stannite-type ZnCu2GeTe4, uniaxial strain ε = -4.5% along [110] / HISS / computed energy band gap: 0.5 eV
HfSn2Se6 (C2/m) / r2SCAN+D3(BJ) / computed energy band gap: 0.4 eV
fluorite cerium(IV) oxide / GGA-PBEsol / computed energy band gap: 2.0 eV [measured: band gap = 3.2 eV (cubic)]
cubic Zn4SSe3 (P-43m) / PBEsol0 / computed energy band gap: 3.1 eV